formula & symmetry & system & theory & remark & result \\
\hline
In3Sr & P63/mmc & (0001) surface, 7.5 Å film & PBE+D3(BJ) & doubtful & density of states N(E) averaged over approximately E_F ± 0.2 eV 0.534 states/eV per atom \\
TiMoCo & Ima2 & (010) surface, 11.7 Å film & DFT-PBEsol & - & density of states N(E) averaged over approximately E_F ± 0.2 eV 1.187 states/eV per atom \\
cubic CNb & - & - & DFT-PBE & - & density of states N(E) averaged over approximately E_F ± 0.2 eV 0.356 states/eV per atom; Fermi-surface average of v_F 8.302 10⁵ m/s \\
tantalum tungsten selenide TaWSe4 & C2/m & 2D sheet, layer count 3 & PBE+D3(BJ) & - & density of states N(E) averaged over approximately E_F ± 0.2 eV 0.535 states/eV per atom \\
hafnium telluride HfTe3 & P21/m & 2D sheet, layer count 3 & PBE+D3(BJ) & - & density of states N(E) averaged over approximately E_F ± 0.2 eV 0.323 states/eV per atom \\
NiZn intermetallic & - & (110) slab, ca. 12 Å thick & AM05 & doubtful & density of states N(E) averaged over approximately E_F ± 0.2 eV 0.412 states/eV per atom \\
NaTl-type LiZn(111) surface & Fd-3m & slab thickness = 10.5 Å & DFT-PBE & doubtful & density of states N(E) averaged over approximately E_F ± 0.2 eV 0.327 states/eV per atom \\
NiAs-type PtBi & P63/mmc & - & DFT-PBE & doubtful & density of states N(E) averaged over approximately E_F ± 0.2 eV 0.474 states/eV per atom \\
CaMg2 intermetallic & P63/mmc & (10-10) facet, slab thickness = 5.4 Å & DFT-PBEsol & - & density of states N(E) averaged over approximately E_F ± 0.2 eV 0.862 states/eV per atom \\
TaNbC2 & P4/mmm & (110) surface, 8.9 Å film & r²SCAN+D3(BJ) & doubtful & density of states N(E) averaged over approximately E_F ± 0.2 eV 0.386 states/eV per atom \\
tantalum lead selenide TaPbSe2 & P-6m2 & - & DFT-PBE & - & density of states N(E) averaged over approximately E_F ± 0.2 eV 0.440 states/eV per atom; Fermi-surface average of v_F 4.960 10⁵ m/s \\
Fe2RhCo & P4/mmm & (110) surface, 4.1 Å film & DFT-PBEsol & - & density of states N(E) averaged over approximately E_F ± 0.2 eV 0.719 states/eV per atom; spin polarization near the Fermi level -52.68 %; highest spin magnetic moment among all atomic sites 2.968 μB \\
indium gallium phosphide InGaP2 & R-3m & (11-20) facet, slab thickness = 7.6 Å & PBE+D3(BJ) & - & density of states N(E) averaged over approximately E_F ± 0.2 eV 0.293 states/eV per atom \\
molybdenum iron boride MoFe2B4 & Immm & (001) facet, slab thickness = 12.5 Å & DFT-PBEsol & - & density of states N(E) averaged over approximately E_F ± 0.2 eV 0.509 states/eV per atom; spin polarization near the Fermi level -47.61 %; highest spin magnetic moment among all atomic sites 1.632 μB \\
silver fluoride Ag2F & P-3m1 & - & DFT-PBEsol & - & density of states N(E) averaged over approximately E_F ± 0.2 eV 0.120 states/eV per atom \\
Pt2NiCuAl5 intermetallic & P3m1 & (11-20) facet, slab thickness = 8.1 Å & DFT-PBEsol & - & density of states N(E) averaged over approximately E_F ± 0.2 eV 0.525 states/eV per atom \\
titanium oxide TiO & P-62m & (10-10) facet, slab thickness = 11.4 Å & DFT-PBE & - & density of states N(E) averaged over approximately E_F ± 0.2 eV 0.562 states/eV per atom \\
CoAg & P-6m2 & - & DFT-PBEsol & - & density of states N(E) averaged over approximately E_F ± 0.2 eV 1.186 states/eV per atom; Fermi-surface average of v_F 2.981 10⁵ m/s; spin polarization near the Fermi level -74.50 %; highest spin magnetic moment among all atomic sites 1.808 μB \\
Ni2Ga3 intermetallic & P-3m1 & - & DFT-PBEsol & - & density of states N(E) averaged over approximately E_F ± 0.2 eV 0.295 states/eV per atom \\
Nb2W3Mo2 intermetallic & C2/m & (100) facet, slab thickness = 14.8 Å & DFT-PBE & - & density of states N(E) averaged over approximately E_F ± 0.2 eV 0.700 states/eV per atom \\
PtPdSi4 & R-3m & (11-20) surface, 4.4 Å film & DFT-PBE & - & density of states N(E) averaged over approximately E_F ± 0.2 eV 0.560 states/eV per atom \\
MoPt2-type Ni2V & - & - & DFT-PBEsol & - & density of states N(E) averaged over approximately E_F ± 0.2 eV 0.808 states/eV per atom; Fermi-surface average of v_F 3.650 10⁵ m/s \\
cobalt nickel silicide CoNiSi4 & R-3m & - & DFT-PBE & - & density of states N(E) averaged over approximately E_F ± 0.2 eV 0.191 states/eV per atom \\
D019 Mg3Sn & - & - & DFT (LDA) & - & density of states N(E) averaged over approximately E_F ± 0.2 eV 0.444 states/eV per atom \\